First-principles data

With DFT (PBEsol), we obtain for Al at the coincidence interface of Ru(0001) with TiN(001) (one solute atom per 1.01 nm², matched at 16:11 surface cells, rotated by 4.3°, TiN strained by 3.1% and -0.2%) (remark: the same calculation in r2SCAN missed its lab check; an idealized interface, with no sites tried inside the TiN) a Rice-Wang strengthening energy per solute atom (positive = strengthening, negative = embrittling), solute remaining on the Ru surface of -0.49 eV.
Calculations on an O atom (bonded to 1 In, 1 Ga and 1 Zn; 2.43 Å from the defect) at an O vacancy (charge +2; the missing O was bonded to 1 In, 1 Ga and 1 Zn; nearest metals Zn at 1.7 Å, Ga at 1.9 Å, In at 2.3 Å, Ga at 3.5 Å and Ga at 3.8 Å) in In-Ga-Zn oxide (amorphous, 2:3:1 metal atomic ratio) with HSE06 on r²SCAN geometries (remark: such values missed their lab check; a learned potential made the glass) yield a ¹⁷O NMR quadrupolar coupling parameter C_Q of 4.36 MHz.
With HSE06 + one-dimensional multiphonon theory, we obtain for substitutional Cr on the Cd site (Cr_Cd) in CdTe (cadmium telluride) (net spin 3 μB at charge +1 and 4 μB at charge 0) (remark: from an extrapolated curve; such values missed their lab check badly, and real capture can be far faster) a direct multiphonon hole capture cross-section at 300 K, charge state 0 of 7.2e-15 cm², a direct multiphonon hole capture cross-section at 150 K, charge state 0 of 4.5e-15 cm², a direct multiphonon hole capture cross-section at 450 K, charge state 0 of 7.3e-15 cm², a direct multiphonon hole capture coefficient at 300 K for the defect in charge state 0 of 9.5e-08 cm³/s and an activation energy of the hole capture cross section near 300 K for charge state 0 of 0.01 eV.
With DFT-LDA, we obtain for polar orthorhombic HfO2 (space group Pca2_1) with 12.5% of the cations replaced by Sc and 6.25% by W (stress-free, one quasi-random Hf26Sc4W2O64 cell, uniform polarization reversal through the tetragonal structure) (remark: not checked against measurements; the tetragonal structure is distorted) a polarisation switching barrier of 57.3 meV per formula unit, an energy offset of the reversed-polarization state from the starting state, without dopant migration of -0.7 meV per formula unit and a P_s along c (ΔP/2) of 55.1 μC cm⁻².